DFT results

We ran r²SCAN with HSE06 band edges on an Ir_Al center in ordered In0.25Al0.75P (space group P-43m) (ordered alloy, elemental reference states for all atomic chemical potentials) (remark: not checked against measurements) and found that its defect formation enthalpy with the Fermi energy at midgap is 2.58 eV and its favored charge state for the Fermi level at the gap center is 0.00 e.
We ran DFT-HSE06 on a Sc_Si center in Si2CN4 (space group Aea2) (atoms exchanged with reservoirs of the pure elements) (remark: a hybrid suits this metal reservoir poorly; not checked against measurements) and found that its defect formation enthalpy with the Fermi energy at midgap is -0.43 eV, its favored charge state for the Fermi level at the gap center is -1 e, its defect formation energy at the valence band maximum (q = +1) is 1.73 eV, its defect formation energy at the valence band maximum (q = 0) is 1.82 eV and its defect formation energy at the valence band maximum (q = -1) is 2.46 eV.
We ran rev-vdW-DF2 with HSE06 band edges on a Ru_Ga center in ordered Ga0.75Al0.25P (space group P-43m) (ordered alloy, elemental reference states for all atomic chemical potentials) (remark: not checked against measurements) and found that its defect formation enthalpy with the Fermi energy at midgap is 2.10 eV and its favored charge state for the Fermi level at the gap center is 0.00 e.
We ran DFT-HSE06 on a Ge_Sb center in ordered AlSb0.75As0.25 (space group P-43m) (ordered alloy, elemental reference states for all atomic chemical potentials) (remark: not checked against measurements) and found that its defect formation enthalpy with the Fermi energy at midgap is 0.78 eV, its favored charge state for the Fermi level at the gap center is -1 e, its defect formation energy at the valence band maximum (q = 0) is 1.26 eV and its defect formation energy at the valence band maximum (q = -1) is 1.49 eV.
We ran r²SCAN with HSE06 band edges on a Gd_Y center in YAl3N4 (space group Cm) (ordered alloy, elemental reference states for all atomic chemical potentials) (remark: the guest's 4f shell is frozen; not checked against measurements) and found that its defect formation enthalpy with the Fermi energy at midgap is 0.44 eV and its favored charge state for the Fermi level at the gap center is 0.00 e.
We ran rev-vdW-DF2 with HSE06 band edges on an Ar_i center in BiSbTe3 (space group P2/m) (ordered alloy, elemental reference states for all atomic chemical potentials) (remark: an unsure finite-size correction; a lower state may be missing; not converged with the cell's size; not checked against measurements) and found that its defect formation enthalpy with the Fermi energy at midgap is 1.93 eV and its favored charge state for the Fermi level at the gap center is 0.00 e.
We ran DFT-HSE06 on Nb on Pb's site in tetragonal PbTiO3 (space group P4mm) (with the pure elements as reservoirs) (remark: a hybrid suits this metal reservoir poorly; not checked against measurements) and found that its defect formation enthalpy with the Fermi energy at midgap is -2.58 eV, its favored charge state for the Fermi level at the gap center is 3 e, its defect formation energy at the valence band maximum (q = +3) is -7.25 eV, its defect formation energy at the valence band maximum (q = +2) is -5.53 eV and its defect formation energy at the valence band maximum (q = +1) is -2.95 eV.
When a Sb_La center in cubic La2O3 (at the 8a Wyckoff position, CN = 6 (O), d_avg = 2.45 Å, Δμi = 0 for all exchanged species, referenced to the pure elements) is calculated with DFT-HSE06 (remark: a hybrid suits this metal reservoir poorly; not checked against measurements), the defect formation enthalpy with the Fermi energy at midgap is 5.86 eV, the favored charge state for the Fermi level at the gap center is 2 e, the defect formation energy at the valence band maximum (q = +2) is 0.92 eV, the defect formation energy at the valence band maximum (q = 0) is 6.32 eV and the defect formation energy at the valence band maximum (q = -2) is 14.20 eV.
We ran DFT-HSE06 on a Bi_La center in rhombohedral LaAlO3 (space group R-3c) (atoms exchanged with reservoirs of the pure elements) (remark: a hybrid suits this metal reservoir poorly; not checked against measurements) and found that its defect formation enthalpy with the Fermi energy at midgap is 7.03 eV, its favored charge state for the Fermi level at the gap center is 0.00 e, its defect formation energy at the valence band maximum (q = 0) is 7.03 eV, its defect formation energy at the valence band maximum (q = -1) is 11.99 eV and its defect formation energy at the valence band maximum (q = -2) is 17.16 eV.
We ran r²SCAN with HSE06 band edges on Si on Al's site in Ga7AlAs8 (space group F-43m) (an ordered alloy, with the pure elements as reservoirs) (remark: not checked against measurements) and found that its defect formation enthalpy with the Fermi energy at midgap is 1.33 eV and its favored charge state for the Fermi level at the gap center is 1 e.
When interstitial F in ferroelectric LiNbO3 (space group R3c) (with the pure elements as reservoirs) is calculated with rev-vdW-DF2 with HSE06 band edges (remark: a lower state may be missing; not checked against measurements), the defect formation enthalpy with the Fermi energy at midgap is -0.41 eV and the favored charge state for the Fermi level at the gap center is -1 e.
When K on Y's site in rhombohedral YOF (space group R-3m) (with the pure elements as reservoirs) is calculated with rev-vdW-DF2 with HSE06 band edges (remark: not checked against measurements), the defect formation enthalpy with the Fermi energy at midgap is 5.84 eV and the favored charge state for the Fermi level at the gap center is -2 e.
When an Er_Bi center in rhombohedral Bi2Te3 (atoms exchanged with reservoirs of the pure elements) is calculated with rev-vdW-DF2 with HSE06 band edges (remark: the guest's 4f shell is frozen; not checked against measurements), the defect formation enthalpy with the Fermi energy at midgap is -2.60 eV and the favored charge state for the Fermi level at the gap center is 0.00 e.
We ran r²SCAN+rVV10 with HSE06 band edges on an Y_Al center in ordered Ga0.5Al0.5Sb (space group P-4m2) (ordered alloy, elemental reference states for all atomic chemical potentials) (remark: not checked against measurements) and found that its defect formation enthalpy with the Fermi energy at midgap is -0.06 eV and its favored charge state for the Fermi level at the gap center is 0.00 e.
When a W_i center in ordered GeSe0.75S0.25 (space group P-1) (ordered alloy, elemental reference states for all atomic chemical potentials) is calculated with DFT-HSE06 (remark: a lower state may be missing; a hybrid suits this metal reservoir poorly; not checked against measurements), the defect formation enthalpy with the Fermi energy at midgap is 3.19 eV, the favored charge state for the Fermi level at the gap center is 0.00 e, the defect formation energy at the valence band maximum (q = +4) is 1.22 eV, the defect formation energy at the valence band maximum (q = +3) is 1.48 eV, the defect formation energy at the valence band maximum (q = +2) is 1.88 eV and the defect formation energy at the valence band maximum (q = +1) is 2.49 eV.
When a Pt_i center in zinc-blende CdS (space group F-43m) (atoms exchanged with reservoirs of the pure elements) is calculated with DFT-HSE06 (remark: a lower state may be missing; a hybrid suits this metal reservoir poorly; not checked against measurements), the defect formation enthalpy with the Fermi energy at midgap is 1.53 eV, the favored charge state for the Fermi level at the gap center is 0.00 e, the defect formation energy at the valence band maximum (q = +2) is 0.37 eV, the defect formation energy at the valence band maximum (q = +1) is 0.68 eV and the defect formation energy at the valence band maximum (q = 0) is 1.53 eV.
We ran rev-vdW-DF2 with HSE06 band edges on Sc on Ti's site in tetragonal BaTiO3 (space group P4mm) (with the pure elements as reservoirs) (remark: the perfect host is probably unstable at 0 K; not checked against measurements) and found that its defect formation enthalpy with the Fermi energy at midgap is 0.28 eV and its favored charge state for the Fermi level at the gap center is -1 e.
We ran rev-vdW-DF2 with HSE06 band edges on a Nb_In center in ordered In0.75Al0.25As (space group P-43m) (ordered alloy, elemental reference states for all atomic chemical potentials) (remark: not checked against measurements) and found that its defect formation enthalpy with the Fermi energy at midgap is 1.36 eV and its favored charge state for the Fermi level at the gap center is 1 e.
We ran r²SCAN+rVV10 with HSE06 band edges on a substitutional vanadium impurity at the Mo site in 2H-MoTe2 (space group P63/mmc) (atoms exchanged with reservoirs of the pure elements) (remark: not checked against measurements) and found that its defect formation enthalpy with the Fermi energy at midgap is -0.17 eV and its favored charge state for the Fermi level at the gap center is -1 e.
When interstitial K in rutile GeO2 (space group P42/mnm) (with the pure elements as reservoirs) is calculated with DFT-HSE06 (remark: a lower state may be missing; not checked against measurements), the defect formation enthalpy with the Fermi energy at midgap is 6.56 eV, the favored charge state for the Fermi level at the gap center is 1 e and the defect formation energy at the valence band maximum (q = +1) is 4.67 eV.